DFT results

r²SCAN gives orthorhombic Mo5Pt (space group Cmmm) (on the lattice of V5Pt) a near-Fermi-level density of states (DOS, window half-width ≈ 0.2 eV) of 0.917 states/eV per atom, a ħω_p (directional average) of 5.734 eV and a product of resistivity and electron mean free path, averaged over directions of 7.241 10⁻¹⁶ Ω m².
rSCAN gives NbVAu2 (space group P4/mmm) (-1.5% biaxial strain in the (110) plane) a near-Fermi-level density of states (DOS, window half-width ≈ 0.2 eV) of 1.014 states/eV per atom and a mean carrier speed at the Fermi energy of 3.356 10⁵ m/s.